Computed values

LDA run on CuPdMgSi [F-43m] (remark: without LO-TO splitting) finished: highest zone-center phonon = 311 cm-1
PET-OMat-S (machine-learned potential) run on ZnCu2Br4 [P-42m] (remark: without LO-TO splitting) finished: highest zone-center phonon = 193 cm-1
HSE06 run on GaAu2Y2 [Cmmm] (remark: without LO-TO splitting) finished: highest zone-center phonon = 172 cm-1
SevenNet-0 (machine-learned potential) run on In2Ga2AsP3 [R3m], at 1 GPa (remark: without LO-TO splitting) finished: highest zone-center phonon = 414 cm-1
LDA run on ZrN [P-62m] (remark: without LO-TO splitting) finished: highest zone-center phonon = 691 cm-1
PET-OMat-S (machine-learned potential) run on Ni2InSn [P63/mmc] (remark: without LO-TO splitting) finished: highest zone-center phonon = 212 cm-1
MACE-MPA-0 (machine-learned potential) run on AuSr2Si [Amm2] (remark: without LO-TO splitting) finished: highest zone-center phonon = 224 cm-1
PBEsol run on SnZnCu2S3Se [P1] (remark: without LO-TO splitting) finished: highest zone-center phonon = 328 cm-1
HSE06+D3(BJ) run on SnHf2SSe5 [P3m1], +1.6% uniaxial strain parallel to [11-20] (remark: without LO-TO splitting) finished: highest zone-center phonon = 309 cm-1
BEEF-vdW run on CH5NO2 [Pc], at 4 GPa (remark: without LO-TO splitting) finished: highest zone-center phonon = 3287 cm-1
PBEsol run on Mg2AgSb [Fm-3m] (remark: without LO-TO splitting) finished: highest zone-center phonon = 196 cm-1
PBEsol run on Ga5N3As2 [R3m], at p = 7.5 GPa (remark: without LO-TO splitting) finished: highest zone-center phonon = 659 cm-1
PBEsol run on PtSrO3 [Imma] (remark: without LO-TO splitting) finished: highest zone-center phonon = 616 cm-1
Stillinger-Weber (force field) run on CdZn3Se4 [R3m], at 3 GPa (remark: without LO-TO splitting) finished: highest zone-center phonon = 343 cm-1
LDA run on ZrFeRhGa [F-43m] (remark: without LO-TO splitting) finished: highest zone-center phonon = 231 cm-1
PET-MAD-S 1.6+D3(BJ) (machine-learned potential) run on Sc2LaH3At6 [Cm] (remark: without LO-TO splitting) finished: highest zone-center phonon = 976 cm-1
HSE06 run on In5Hf [Cmmm] (remark: without LO-TO splitting) finished: highest zone-center phonon = 150 cm-1
PBEsol run on VTlBa2O6 [Fm-3m] (remark: without LO-TO splitting) finished: highest zone-center phonon = 748 cm-1
PET-MAD-S 1.6 (machine-learned potential) run on β-HfMo2O8 [C2/c], +1% biaxial strain in the (001) plane (remark: without LO-TO splitting) finished: highest zone-center phonon = 976 cm-1
AM05 run on Ag2RbFrTe2 [P-3m1], at p = 4.5 GPa (remark: without LO-TO splitting) finished: highest zone-center phonon = 165 cm-1
PET-OMat-S (machine-learned potential) run on TaNb5 [Cmmm] (remark: without LO-TO splitting) finished: highest zone-center phonon = 174 cm-1
r2SCAN run on B7N4P3 [I-4m2], at p = 4.5 GPa (remark: without LO-TO splitting) finished: highest zone-center phonon = 1091 cm-1
SevenNet-l3i5 (machine-learned potential) run on Cu2CdGeS2Se2 [Fmm2] (remark: without LO-TO splitting) finished: highest zone-center phonon = 307 cm-1
PET-MAD-S 1.6 (machine-learned potential) run on IrRhPt10 [C2/m], +4.5% biaxial strain in the (001) plane (remark: without LO-TO splitting) finished: highest zone-center phonon = 183 cm-1
PET-OMAD-S (machine-learned potential) run on Cd3PbSeTe3 [R3m] (remark: without LO-TO splitting) finished: highest zone-center phonon = 156 cm-1
SevenNet-0 (machine-learned potential) run on Zn3Co6Si2Ge [Cmmm] (remark: without LO-TO splitting) finished: highest zone-center phonon = 355 cm-1
PET-OMat-S (machine-learned potential) run on Al4SnSiS2 [I-4] (remark: without LO-TO splitting) finished: highest zone-center phonon = 416 cm-1
PBEsol run on Au2Ba4AsP [P2/m] (remark: without LO-TO splitting) finished: highest zone-center phonon = 190 cm-1
r2SCAN run on NaIn3P2Se2 [P-4m2] (remark: without LO-TO splitting) finished: highest zone-center phonon = 328 cm-1
PET-OMAD-S (machine-learned potential) run on Cd3HgSeTe3 [R3m] (remark: without LO-TO splitting) finished: highest zone-center phonon = 167 cm-1
rev-vdW-DF2 run on NaHSe [I4mm] (remark: without LO-TO splitting) finished: highest zone-center phonon = 2308 cm-1
SevenNet-0 (machine-learned potential) run on MgBa2Te2I2 [I4/mmm] (remark: without LO-TO splitting) finished: highest zone-center phonon = 241 cm-1